Simulation summary

BaCu3O4 [No. 65]
functional: r2SCAN
B_0: 88 GPa

Ca2Zn15Al2 [No. 166]
functional: r2SCAN
B_0: 80 GPa

TiTc2Sb [No. 225]
functional: PBEsol
B_0: 232 GPa

Li4Pr3Sn4 [No. 71]
functional: r2SCAN
B_0: 51 GPa

YBiTe3 [No. 160]
functional: r2SCAN+D4
B_0: 27 GPa

Co28Al [No. 217]
functional: r2SCAN
B_0: 216 GPa

Nb5B6 [No. 65]
functional: r2SCAN+rVV10
B_0: 283 GPa

Hf3Fe8Al [No. 160]
functional: r2SCAN
B_0: 156 GPa

Cd31WSe32 [No. 221]
functional: r2SCAN
B_0: 67 GPa

Zr5Ge4 [No. 62]
functional: r2SCAN
B_0: 129 GPa

Pb4Bi2S7 [No. 166]
functional: r2SCAN+rVV10
B_0: 45 GPa

Zn18NiW17N36 [P3m1]
functional: r2SCAN
B_0: 274 GPa

Ta3Al [No. 63]
functional: r2SCAN+rVV10
B_0: 192 GPa

Dy2Rh3Si5 [No. 15]
functional: r2SCAN
B_0: 160 GPa

GeI3Br4 [Amm2]
functional: r2SCAN+rVV10
B_0: 10 GPa

Hf6Zn6N [No. 227]
functional: r2SCAN
B_0: 124 GPa